{"formula": "tetragonal CoCu3Al4", "sg": "P4/mmm, no. 123", "case": "(110)-oriented surface, d_slab = 8.2 Å", "xc": "r2SCAN+rVV10", "total magnetic moment per atom [μB per atom]": 0.09}
{"formula": "hexagonal FeCo5", "sg": "P-62m, no. 189", "case": "Ru-on-Fe substitution, 1 out of 6", "xc": "vdW-DF-cx", "N(E) within ~0.4 eV of EF [states/eV per atom]": 1.297, "spin polarisation in the vicinity of the Fermi level [%]": -33.38, "maximum local spin moment [Bohr magnetons]": 2.498}
{"formula": "hexagonal Sc2ZrAl6", "sg": "P6/mmm, no. 191", "case": "(10-10)-oriented surface, d_slab = 19.9 Å", "xc": "r²SCAN", "work function φ [eV]": 4.36}
{"formula": "BeZnSi2P4", "sg": "I-4", "case": "Cd substituting for Zn, 1 in 5", "xc": "r²SCAN", "substitutional energy [eV]": 0.84}